Computed values

K27Li5Si32 (P1) | mBJ | computed offset of the smallest direct gap above Eg from the modified Becke–Johnson (mBJ) potential 0.05 eV